{"formula": "FeMn3", "sg": "Immm, orthorhombic", "xc": "r²SCAN", "remark": "the magnetic order is undecided", "largest atomic moment [μB]": 3.30, "magnetisation [T]": 0.00, "size of the spin polarisation at Fermi level [%]": 0.00}
{"formula": "RhNa4O4", "sg": "I4/m, tetragonal", "xc": "r²SCAN", "shear modulus [GPa]": 27, "Young's modulus [GPa]": 69}
{"formula": "LiHC2O2", "sg": "P2_1/c, monoclinic", "xc": "r2SCAN+rVV10", "volume [Å³ per atom]": 11.1}
{"formula": "Mg2TeO5", "sg": "Cmcm, orthorhombic", "xc": "derived from diffusion Monte Carlo on cohesion (with LDA's fixed nodes) and from the RPA on formation and cohesion (on r2SCAN's orbitals)", "shortfall of the RPA's cohesive energy [eV per atom]": 0.08}